{"compound": "AgIn2AsS2", "space_group": "I-4m2", "system": "at 1 GPa", "method": "evGW@r2SCAN", "theoretical Eg^dir [eV]": 0.733}
{"compound": "Ruddlesden-Popper Ba2ZrO4", "space_group": "I4/mmm", "system": "-4.5% biaxial strain in the (001) plane", "method": "evGW@r2SCAN", "theoretical Eg^dir [eV]": 5.184}
{"compound": "ordered Cd0.2Zn0.8Se0.8Te0.2", "space_group": "Cm", "method": "HSE06", "theoretical Eg^dir [eV]": 1.936}
{"compound": "ordered Mg0.5Cd0.5Se", "space_group": "Pmn2_1", "method": "PBEsol", "theoretical Eg^dir [eV]": 0.936}
{"compound": "ordered PbS0.4Se0.6", "space_group": "I4/mmm", "system": "+3% biaxial strain in the (001) plane", "method": "GW (G₀W₀@HSE06)", "theoretical Eg^dir [eV]": 0.905}
{"compound": "OsSi4P4", "space_group": "P1", "method": "PBE0+SOC", "theoretical Eg^dir [eV]": 3.204}
{"compound": "Ba2AuP", "space_group": "R-3m", "method": "r2SCAN+D4", "theoretical Eg^dir [eV]": 0.866}
{"compound": "GePb2Te3", "space_group": "P-3m1", "system": "at 6 GPa", "method": "HSE06", "theoretical Eg^dir [eV]": 0.744}
{"compound": "corundum-type In2O3", "space_group": "R-3c", "system": "+0.75% biaxial strain in the (11-20) plane", "method": "HSE06", "theoretical Eg^dir [eV]": 2.665, "experimental value": "unstrained In2O3 (bixbyite, Ia-3): band gap 2.9 eV"}
{"compound": "Rh2O3(II)-type gallia", "method": "GLLB-SC", "theoretical Eg^dir [eV]": 4.825, "experimental value": "Ga2O3 (β, C2/m): smallest direct gap 4.9 eV (ARPES)"}
{"compound": "Na2ScBiS4", "space_group": "P2/m", "method": "PBEsol", "theoretical Eg^dir [eV]": 1.912}
{"compound": "Ag3AlGa2O6", "space_group": "C2/m", "system": "+1% uniaxial strain along [001]", "method": "GW (G₀W₀@PBEsol)", "theoretical Eg^dir [eV]": 2.241}
{"compound": "NaClF2", "space_group": "P63/mmc", "method": "HSE12", "theoretical Eg^dir [eV]": 4.765}
{"compound": "NaLi2BiI6", "space_group": "R3", "system": "+3% biaxial strain in the (0001) plane, other dimensions held", "method": "DD-RSH-CAM+SOC", "theoretical Eg^dir [eV]": 2.972}
{"compound": "LaLuO3 (lanthanum lutetium oxide)", "space_group": "P-6m2", "method": "r2SCAN+D3(BJ)", "theoretical Eg^dir [eV]": 2.505, "experimental value": "LaLuO3 (perovskite, Pnma): optical gap 5.6 eV"}
{"compound": "CsNa2BiBr6", "space_group": "R3", "method": "r2SCAN", "theoretical Eg^dir [eV]": 3.998}
{"compound": "TiSSe", "space_group": "P6_3mc", "system": "on the lattice of SnSSe", "method": "HSE06+D3(BJ)", "theoretical Eg^dir [eV]": 0.899}
{"compound": "B6P2AsSb3", "space_group": "P3m1", "method": "HISS+SOC", "theoretical Eg^dir [eV]": 1.805, "direction-averaged hole mass mh (harmonic mean) [m_0]": 0.283}
{"compound": "AgTaO3 (silver tantalate)", "space_group": "R-3c", "method": "HSE06", "theoretical Eg^dir [eV]": 3.569}
{"compound": "Cu2CdGeSSe3", "space_group": "Cm", "system": "at 4 GPa", "method": "PBEsol", "remark": "doubtful: the gap is so narrow that the bands may be crossed or inverted", "theoretical Eg^dir [eV]": 0.099}
{"compound": "Ba2SeTe", "space_group": "R-3m", "method": "HSEsol", "theoretical Eg^dir [eV]": 2.596}
{"compound": "rhombohedral potassium niobium oxide", "system": "+4.5% uniaxial strain along [11-20]", "method": "BLYP", "theoretical Eg^dir [eV]": 3.253}
{"compound": "ordered LiGaS1.5Se0.5", "space_group": "C2", "system": "+6.75% shear strain between [001] and [010]", "method": "DD-r2SCANH", "theoretical Eg^dir [eV]": 4.629}
{"compound": "ZrSn2S2Se4", "space_group": "P3m1", "method": "HSE12s", "theoretical Eg^dir [eV]": 1.579}